{"compound": "Ba2Au3 intermetallic", "space_group": "R-3m", "system": "neutral missing Ba atom, gold-rich, 35 atoms/cell", "method": "r2SCAN", "formation energy E_f [eV]": 1.1}
{"compound": "Pt4HfS4Se6", "space_group": "C2/m", "system": "neutral missing Se atom (site 1 of 3), 30-atom supercell", "method": "PBE0-1/3", "calculated widest DOS gap near the Fermi level E_F [eV]": 1.330, "calculated energy gap between occupied and unoccupied states [eV]": 1.330}
{"compound": "Pt5Cu7 intermetallic", "space_group": "P3m1", "system": "substitutional Li impurity at the Cu site (site 6 of 7), 4.76% Li substitution", "method": "OFR2", "density of states N(E) averaged over approximately E_F ± 0.4 eV [states/eV per atom]": 0.519}
{"compound": "ZnHfN2 (zinc hafnium nitride)", "space_group": "I-42d", "method": "PBEsol", "B_0 [GPa]": 154}
{"compound": "MoZrSeTe3", "space_group": "P3m1", "system": "neutral missing Zr atom, 24-atom supercell", "method": "r2SCAN+rVV10", "mean outward relaxation of the nearest neighbours around the defect [angstrom]": 0.101, "maximum host-atom displacement [angstrom]": 1.529}
{"compound": "La2WN4", "space_group": "Fddd", "system": "(010) surface, 13.3 Å film", "method": "PBEsol", "γ_surf [J/m^2]": 1.4}
{"compound": "FeIrPt6 intermetallic", "space_group": "I4/mmm", "system": "(100)-oriented surface, 9.6 Å thin film", "method": "PBEsol", "magnetic moment [μB per atom]": 0.5}
{"compound": "V2PdAgS4 (vanadium palladium silver sulfide)", "space_group": "P-3m1", "system": "(11-20)-oriented surface, 7.8 Å thin film", "method": "r2SCAN+rVV10", "remark": "doubtful: it includes the strain energy of another functional's geometry", "γ_surf [J/m^2]": 1.2}
{"compound": "Hf2CrB6 (hafnium chromium boride)", "space_group": "P6/mmm", "system": "(10-10)-oriented surface, 18.4 Å thin film", "method": "SevenNet-0 (machine-learned potential)", "γ_surf [J/m^2]": 2.9}
{"compound": "La2FeCoO6", "space_group": "R-3", "system": "(11-20) surface, 10.9 Å film", "method": "PET-OMat-S+D3(BJ) (machine-learned potential)", "γ_surf [J/m^2]": 1.3}
{"compound": "Zn7Al intermetallic", "space_group": "C2/m", "system": "neutral H at an interstitial site, 32-atom supercell", "method": "PBEsol", "remark": "doubtful", "density of states N(E) averaged over approximately E_F ± 0.4 eV [states/eV per atom]": 0.310}
{"compound": "SrCa2Cu9 intermetallic", "space_group": "C2/m", "method": "optB88-vdW", "density of states N(E) averaged over approximately E_F ± 0.4 eV [states/eV per atom]": 0.437}